Simulation summary

Compound  System  Theory  Remark  Segregation energy from the film's middle (negative if favorable) [eV per Sn]
Pca2_1 ZrO2 (001) slab in vacuum (6 cation layers)  polar axis c, 1×2 cell, with 2 × (OH⁻ added on the positive face and H⁺ added on the negative face), doped with 1 Sn for Zr per 53 Å² cell, dopants in the outermost cation layer at the polarization's positive face  r²SCAN on r²SCAN+rVV10 geometries  the same calculation in r2SCAN+rVV10 missed its lab check  -0.482
free-standing β-Ga2O3 (100) slab (C2/m phase) with 6 cation layers  indexed on a 12.2 × 3.0 × 5.8 Å cell, 2×1 cell, bare, doped with 1 Sn for Ga and 1 N for O per 35 Å² cell, dopants in the second cation layer  r²SCAN on r²SCAN+rVV10 geometries  the same calculation in r2SCAN+rVV10 missed its lab check  -0.092